formula & system & method & remark & energy change on adsorption of the intact reactant (negative if bound) [eV] \\
\hline
Ge(111), with one H on each top Ge atom & etch step (*Ge)GeF3 + HCl(g) → *GeH + GeClF3(g) (HCl breaking the last Ge-Ge back bond; once the site has reacted with 2 HF), 1.25 nm² cell & HSE06-D3(BJ)//r2SCAN+rVV10 with a ωB97M-V cluster correction & not checked against measurements & -0.31 \\